r2SCAN meta-GGA predicts that the (11-20) face of hexagonal Hf2CBi [P63/mmc] (remark: on (11−20), next to Hf) has an activation barrier Ea for NH3(ads) dissociation calculated with the r2SCAN functional of 0.54 eV and a r2SCAN transition-state energy for NH3 dissociation of -0.784 eV.

r²SCAN+rVV10 gives the (110) face of A15 Nb3Al [Pm-3n] a work function of 4.10 eV.

r2SCAN meta-GGA gives perovskite TmVO3 a volume per atom of 10.9 Å^3/atom.

r2SCAN meta-GGA gives the (10-2) surface of Hf3Ni7 [P-1] (no spin) a surface energy of 2.41 J/m^2.

r²SCAN+U+rVV10 gives orthorhombic CuVO4 [Imma] a bulk elastic modulus of 106 GPa.

the study of a defect (r²SCAN, against HSE06's band edges) predicts that Tl_{Mg} in cubic MgF2 [Pa-3] has a ΔHf of the defect at EF = E_VBM + Eg/2 in its most favorable growth limit of 1.68 eV.

r²SCAN+rVV10 predicts that the (0001) face of hexagonal LaNbGe3 [P63/mmc] has a work function of 3.45 eV.

r²SCAN+rVV10 predicts that the (100) face of NbFeSb half-Heusler (no spin) has a surface energy of 2.69 J/m^2.